First-principles data

Mg2Zn3Se2Te3 [Cm], Al substituting for Zn (site 1 of 3), 1 in 9
functional: PBEsol+D3(BJ)
remark: doubtful: it includes the strain energy of another functional's geometry
substitution energy: 1.18 eV

ScAlN2 [#129], (001) facet, 8.4 Å film
functional: r2SCAN
CBM depth below vacuum: 1.95 eV

ZrTi2Nb2N5 [#107], (110) facet, 6.5 Å film
functional: r2SCAN
nearest-neighbor distance averaged over all atoms: 2.095 Å
vertical distance between the film's topmost and bottommost nuclei: 4.654 Å
shortest interatomic distance d_min: 1.976 Å

Ba2Zn4Ga3Ge [#21], neutral Ge-on-Ga antisite (Ge_Ga) (5-fold site), 30-atom cell, from the pure elements
functional: r2SCAN
defect formation energy: -0.34 eV

Sr2Cu3Ga4Ge [#115], Sn-for-Ge substitution (Sn_Ge), 1 in 4
functional: r2SCAN
near-Fermi-level density of states (DOS, window half-width ≈ 0.4 eV): 0.370 states/eV per atom

BiInSe3 [#62], (100) facet, 4.9 Å film
functional: HSE06
surface energy per unit area: 0.19 J/m2

Co5Ge3 [#193], (10-11) facet, 9.3 Å film
functional: PBEsol
near-Fermi-level density of states (DOS, window half-width ≈ 0.2 eV): 1.066 states/eV per atom
spin polarisation near the Fermi level: -49.58 %
largest local magnetic moment (spin contribution): 1.376 μ_B

half-Heusler MgCuSb, (110) facet, 4.4 Å film
functional: r2SCAN
nearest-neighbor distance averaged over all atoms: 2.546 Å
vertical distance between the film's topmost and bottommost nuclei: 2.248 Å
shortest interatomic distance d_min: 2.511 Å

Ga3AlNAs3 [#25], Ti-for-Ga substitution (Ti_Ga) (site 3 of 3), 1 in 12
functional: PET-OMat-S (machine-learned potential)
substitution energy: -1.38 eV

IrSiTe [#14], (010) facet, 9.4 Å film
functional: r2SCAN
surface energy per unit area: 1.43 J/m2

CaMgAuAl [#12], (001) facet, 7.6 Å film
functional: HSE06
near-Fermi-level density of states (DOS, window half-width ≈ 0.2 eV): 0.339 states/eV per atom

Sc3RhGa3Si2 [P31m], Zr substituting for Sc, 1 in 9
functional: MACE-MPA-0 (machine-learned potential)
substitution energy: 0.15 eV